Formula; Case; Functional; Remark; Result
Al2O3 on Si(001); "interstitial H (charge -1; 0.9 Å into the Si from the interface; nearest its centre are H at 0.0 Å, Si at 1.5 Å and O at 2.4 Å) in a stack"; PBEsol on HSE06 geometries; "atoms' shifts narrowly missed their lab check; one small model of the interface"; "initial-state ΔBE(Si 2p) due to the defect (single atom, lower ΔBE of 2 site types 2.9 Å from defect center) -0.44 eV; defect-induced Si 2p BE shift without final-state effects (one atom 2.9 Å from the defect center, higher signed value of the 2 site types there) -0.29 eV; initial-state ΔBE(Si 2p) due to the defect (single atom, lower ΔBE of 2 site types 3.0 Å from defect center) -0.26 eV; defect-induced Si 2p BE shift without final-state effects (one atom 3.0 Å from the defect center, higher signed value of the 2 site types there) -0.20 eV; initial-state Si 2p binding energy shift due to the defect, for a single atom 3.2 Å from the defect centre -0.06 eV; initial-state Si 2p binding energy shift due to the defect, for a single atom 3.5 Å from the defect centre -0.18 eV"
SiO2 on Si0.5Ge0.5(001) strained to Si; "Si dangling bond (backed by two Si and one Ge, a model of the Pb1 centre) (charge -1; 0.7 Å into the Si0.5Ge0.5 from the interface; nearest its centre are Si at 0.0 Å, Si at 2.3 Å and Si at 2.3 Å) in a stack"; PBEsol on HSE06 geometries; "atoms' shifts narrowly missed their lab check; one small model of the interface; the alloy is an ordered stand-in"; "initial-state Si 2p binding energy shift due to the defect, for a single atom 4.0 Å from the defect centre -0.31 eV; initial-state ΔBE(Ge 2p) due to the defect (single atom, lower ΔBE of 2 site types 4.0 Å from defect center) -0.38 eV; defect-induced Ge 2p BE shift without final-state effects (one atom 4.0 Å from the defect center, higher signed value of the 2 site types there) -0.31 eV"
amorphous SiO2 on an amorphous InGaZnO4 substrate; "O vacancy with 2 N in place of 2 O beside it (charge +2; 1.1 Å into the amorphous InGaZnO4 from the interface; nearest its centre are In at 1.8 Å, N at 2.4 Å and N at 2.4 Å) in a stack"; PBEsol on HSE06 geometries; "atoms' shifts narrowly missed their lab check; one small model of the interface; includes a wider rearrangement of the stack; an unsure alignment"; "initial-state Si 2p binding energy shift due to the defect, for a single atom 3.9 Å from the defect centre 0.27 eV; initial-state O 1s binding energy shift due to the defect, for a single atom 4.0 Å from the defect centre -0.49 eV; initial-state In 3d binding energy shift due to the defect, for a single atom 4.1 Å from the defect centre -0.16 eV; initial-state O 1s binding energy shift due to the defect, for a single atom 4.5 Å from the defect centre 0.62 eV; initial-state O 1s binding energy shift due to the defect, for a single atom 4.8 Å from the defect centre -0.29 eV; initial-state O 1s binding energy shift due to the defect, for a single atom 4.9 Å from the defect centre 0.02 eV"
monoclinic HfO2(001) slab supported on non-crystalline SiO2; "O vacancy (charge -1; spin moment 1 μB; 0.6 Å into the amorphous SiO2 from the interface; nearest its centre are Si at 1.3 Å, Hf at 2.0 Å and O at 2.3 Å) in a stack"; PBEsol on HSE06 geometries; "atoms' shifts narrowly missed their lab check; one small model of the interface"; "initial-state Si 2p binding energy shift due to the defect, for a single atom 1.3 Å from the defect centre -0.95 eV; initial-state Hf 4f binding energy shift due to the defect, for a single atom 2.0 Å from the defect centre -0.69 eV; initial-state O 1s binding energy shift due to the defect, for a single atom 2.3 Å from the defect centre -0.78 eV; initial-state O 1s binding energy shift due to the defect, for a single atom 2.6 Å from the defect centre -0.46 eV; defect-induced initial-state O 1s binding-energy shift for one atom 2.7 Å from the defect center (3rd highest value among 3 site types at that distance) -0.62 eV; defect-induced O 1s core-level binding energy shift (initial-state approximation, single atom at 2.7 Å from the defect centre, 2nd highest in value of 3 groups there) -0.37 eV"